* CuInO₂ (space group No. 99): GGA-PBE lattice constant a 3.996 Å, lattice constant c 3.294 Å, density 6.641 g/cm³, mean distance to the nearest neighbour 2.073 Å, shortest distance from O to its first shell of neighbours 2.013 Å, longest distance from O to its first shell of neighbours 2.253 Å
* AuNiO₂ (space group No. 115), uniaxially strained by +2.4% along [110]: GGA-PBEsol lattice constant a 2.932 Å, lattice constant c 11.03 Å, density 10.08 g/cm³, mean distance to the nearest neighbour 1.983 Å, shortest distance from Au to its first shell of neighbours 2.144 Å, longest distance from Au to its first shell of neighbours 2.149 Å
* MgBeO₂ (space group No. 156), +1.5% axial strain along [11̄00] at fixed cross-section: GGA-PBEsol mean distance to the nearest neighbour 1.720 Å, shortest distance from Be to its first shell of neighbours 1.591 Å, longest distance from Be to its first shell of neighbours 1.591 Å
* OsRu3As8 (space group C2/m): GGA-PBEsol (remark: doubtful) hole mass (harmonic mean over directions) 0.305 m_e
* HgP4 (space group P41212): r²SCAN electron effective mass 0.25 m_e
* ordered Cd₀.₅Zn₀.₅S (space group No. 160): Stillinger-Weber (force field) shear modulus (Hill average) 38.47 GPa, Young's modulus (Hill average) 99.32 GPa, elastic constant C11 139.1 GPa, elastic constant C12 51.79 GPa, elastic constant C13 48.92 GPa, elastic constant C33 135.2 GPa
* Y₂PdInSn₄ (space group No. 123), uniaxially strained by +1.5% along [110]: GGA-PBEsol volume 23.0 Å³/atom
* Ba2NbZrO6 (space group P4/mmm): GGA-PBEsol elastic constant C33 331.5 GPa, elastic constant C44 81.83 GPa
* SnSb (space group No. 123), uniaxially strained by +1.5% along [110]: r²SCAN density of states within about 0.2 eV of the Fermi level 0.511 states/eV per atom, energy relative to the unstrained cell 0.335 meV/atom, uniaxial stress, positive in tension 0.332 GPa
* GeSn₂N₄ (space group No. 6): HSE computed smallest direct gap 1.765 eV
* TiVO₄ (space group No. 65), uniaxially strained by -1% along [001]: GGA-PBEsol lattice constant a 6.461 Å, lattice constant b 6.522 Å, lattice constant c 2.846 Å, density 4.509 g/cm³, mean distance to the nearest neighbour 1.912 Å, shortest distance from V to its first shell of neighbours 1.902 Å
* Au₂Bi (space group No. 194), pressurized to 1.5 GPa: WC density of states within about 0.2 eV of the Fermi level 0.364 states/eV per atom
* ordered Sc₀.₅In₀.₅N (space group No. 166): SevenNet-0+D3(BJ) (machine-learned potential) (remark: without LO-TO splitting) highest zone-center phonon 559 cm-1
* Fe3Co2Ni (space group Cmmm), +3% biaxial strain in the (001) plane: EAM (force field) (remark: doubtful: it relaxed to a cell whose proportions differ from the given one's by over 8%) volume 11.5 Å³/atom
* ordered VSe₁.₅Te₀.₅, 2D form, biaxial in-plane strain ε = -2.4%: GGA-PBE computed band gap 0.00 eV
* CsNaPb₂Br₆ (space group No. 123): GGA-PBEsol formation energy -1.24 eV/atom